Calculated properties

LAK on r2SCAN geometries predicts that a Zn atom (neighbours O at 1.99, 2.00, 2.01 and 2.04 Å; H at 1.70 Å; nearest metal Zn at 3.02 Å; 1.7 Å from the defect) at interstitial H (charge 0; as H on metal; nearest metals Zn at 1.7 Å, Zn at 1.7 Å, Zn at 3.3 Å, Ga at 3.4 Å and In at 3.5 Å) in a-In–Ga–Zn–O with cation ratio In:Ga:Zn = 1:1:4 (remark: a learned potential made the glass; the structure isn't a minimum in HSE06; this form is never the stable one in HSE06) has a net s spin on the atom (in its PAW sphere) of -0.011 electrons, a net p spin on the atom (in its PAW sphere) of -0.005 electrons and a net d spin on the atom (in its PAW sphere) of 0.090 electrons. optB88-vdW//rev-vdW-DF2 gives Mo(NO)(a) → Mo(a) + NO(a) on the (110) face of molybdenum (remark: the same calculation in rev-vdW-DF2 missed its lab check; a ligand is bound by another atom than usual) an activation barrier from the adsorbed reactant of 0.53 eV. DFT-r2SCAN predicts that GaAs (F-43m) at a substitutional Te doping level of 3.4×10²⁰ cm⁻³ (As-site dopant fraction x = 1.56%) (periodic array of neutral dopants, at the undoped r2SCAN lattice, no spin-orbit coupling) (remark: the same calculation in HSE06 missed its lab check) has a calculated change in the band gap (undoped host with as many electrons in jellium) of -0.002 eV. DFT-PBEsol gives aluminum replacing boron in zinc-blende BP [F-43m] (neutral) an on-site force constant of Al (in any direction) of 19.5 eV/Å². r2SCAN with semicore states predicts that an In atom (bonded to 5 O at 2.04 to 2.26 Å) in amorphous ternary oxide containing indium and zinc in a mole ratio of 1 to 2 (defect-free, quenched sample 1) (remark: such values missed their lab check, which had only other elements; a learned potential made the glass) has a quadrupole coupling C_Q of ¹¹⁵In of -263 MHz. PBE0-D3(BJ)/SMD//B3LYP-D4 with no outer waters gives the aqueous equilibrium [Cd(H2O)7]²⁺ + C3H3N2⁻ ⇌ [Cd(C3H4N2)(OH)(H2O)4]⁺ + 2 H2O (ligand, in any protonation state: imidazole) (remark: the same calculation in ωB97M-V/SMD missed its lab check; the method's mean absolute error on like measurements is 8.8 log units) a log10 of the binding constant at 25 °C of 13.5. HISS gives substitutional manganese in diamond cubic Si (net spin 3 μB at charge 0 and 4 μB at charge -1) (remark: may be a broken-symmetry spin state) a mass-weighted displacement ΔQ between the charge states (0/-1) of 2.26 amu^½ Å and a largest displacement of an atom between the charge states (0/-1) of 0.15 Å. PBEsol ΔSCF on r2SCAN+rVV10 geometries gives an O atom (in Cl4HOSi2; bonded to H and Si; donating an H bond to O) of the adsorbed product of the step O-Si(SiCl3)Cl2* + H2O → O-Si(SiCl3)Cl(OH)* + HCl (earlier: Si2Cl6 binds at O-H and loses Cl as HCl; SiCl3 = trichlorosilyl) on amorphous SiO2 with 4.1 OH per nm² (coverage 0.69 per nm²) (remark: not checked against measurements; one small patch, and a learned potential made the glass; the surface is metastable, as it has a lower form; the product may have lower forms) a core-level O 1s binding-energy shift (relative to O bonded to 2 H in gaseous H2O) of -1.85 eV. DFT-HSE06 gives arsenic replacing gallium in β-Ga2O3 [C2/m] (on the 4i site with 6 O neighbours at a mean 2.00 Å) a distance from the As atom to its nearest neighbour, O (charge +2) of 1.82 Å, a displacement of the As atom from the lattice site (charge +2) of 0.04 Å, a distance from the As atom to its nearest neighbour, O (charge 0) of 1.88 Å and a displacement of the As atom from the lattice site (charge 0) of 0.11 Å. scalar-relativistic r2SCAN gives an isolated pair of neutral Al and Ir atoms (lowest electronic state found, spin-unrestricted) a net number of unpaired spins (0.25 Å apart) of 0.00, a net number of unpaired spins (0.3 Å apart) of 2, a net number of unpaired spins (0.35 Å apart) of 2, a net number of unpaired spins (0.4 Å apart) of 0.00, a net number of unpaired spins (0.45 Å apart) of 0.00 and a net number of unpaired spins (0.5 Å apart) of 0.00. DFT-HSE06 predicts that P on Si's site next to interstitial H in zinc-blende SiGe [F-43m] (an ordered alloy, charge +1, spin 1/2, about C3v symmetry, nucleus: Ge with 1 H at 1.85 Å and 3 Si at 2.36 Å, with the most spin) (remark: this charge is never the stable one; the isotropic part lacks core polarization) has a principal ⁷³Ge hyperfine value (smallest in size) of -15.5 MHz, a principal ⁷³Ge hyperfine value (middle in size) of -15.5 MHz and a principal ⁷³Ge hyperfine value (largest in size) of -83.8 MHz. transition-state theory on RPBE//r2SCAN+rVV10 gives the reaction N-AlMeCl* + NH2 → N-AlCl(CH2)* + NH3 (hydrogen abstraction by a radical; following N-H* + AlMe2Cl → N-AlMeCl* + CH4; the grafted Al is bonded to one N and one NH2 of the surface) on AlN(10-10), with one NH2 on each top Al and one H on each top N (0.93 nm² cell) (remark: not checked against measurements) a log10 of the rate of crossing the barrier in s⁻¹ (from the gas at 1 Torr, per free site, 100 °C) of 1.1, a log10 of the rate of crossing the barrier in s⁻¹ (from the gas at 1 Torr, per free site, 200 °C) of 1.4, a log10 of the rate of crossing the barrier in s⁻¹ (from the gas at 1 Torr, per free site, 300 °C) of 1.7 and a log10 of the rate of crossing the barrier in s⁻¹ (from the gas at 1 Torr, per free site, 400 °C) of 1.9. HSE06 ΔSCF predicts that an O atom (bonded to 1 H at 0.98 Å, 1 Al at 1.97 Å and 1 In at 2.06 Å; bonded to the added H; 2.0 Å into the amorphous In3GaZn2O8 from the interface) at an O vacancy with added H (charge +3; 2.2 Å into the amorphous In3GaZn2O8 from the interface) in a stack of amorphous Al2O3 film on amorphous In3GaZn2O8 (remark: atoms' shifts narrowly missed their lab check; one small model of the interface; includes a wider rearrangement of the stack; atoms move off their sites; the passivant doesn't stay bonded at the defect) has a core-level O 1s binding-energy shift (relative to the same atom without the defect) of 2.79 eV. PBEsol on rescaled r2SCAN geometries predicts that interstitial bromine (Br_i) diffusion in cubic Ir [Fm-3m] (remark: not checked against measurements; the small cell strains the interstitial, raising its energy; the small cell strains the saddle, raising its energy) has a migration barrier for diffusion in three dimensions (without zero-point energy) of 1.28 eV and a migration barrier for diffusion in three dimensions (with zero-point energy from r2SCAN) of 1.25 eV. transition-state theory on optB88-vdW//r2SCAN+rVV10 predicts that tris(dimethylamino)(methyl)silane adsorbed on clean Cu(111) surface (0.88 nm² cell) (remark: not checked against measurements) has a log10 of the rate constant of molecular desorption in s⁻¹ (150 °C) of 12.0. PBE0-D3(BJ) predicts that the gas-phase reaction Bi(OtBu)3 + HF → BiF(OtBu)2 + tBuOH has a magnitude of the transition state's imaginary frequency of 214 cm-1, a F-H distance in the transition state (breaking bond) of 1.215 Å, a Bi-O distance in the transition state (breaking bond) of 2.243 Å, a O-H distance in the transition state (forming bond) of 1.130 Å and a Bi-F distance in the transition state (forming bond) of 2.541 Å.